Calculated properties

According to r2SCAN+rVV10, BaBi2O6 (Fddd, #70) has an average electron effective mass of 0.44 m₀. According to AK13, In2Ga2Se3Te (Pm) has an average electron effective mass of 0.26 m₀. According to DFT (PBEsol), Ba5SrS6 (C2/m, #12) (remark: doubtful) has an average electron effective mass of 0.43 m₀. At the SCAN level, CuHg2AlS4 (I-4, #82) shows an average electron effective mass of 0.10 m₀. At the WC level, InGaS3 (Cc, #9) shows an average electron effective mass of 0.20 m₀. According to DFT (PBEsol), MgAl2SnO6 (R3, #146) has an average electron effective mass of 0.36 m₀. According to AM05, CsKOs2F12 (R-3m, #166) (remark: doubtful) has an average electron effective mass of 6.62 m₀. At the DFT (PBEsol) level, Ca2C3 (Pnnm, #58) shows an average electron effective mass of 0.70 m₀.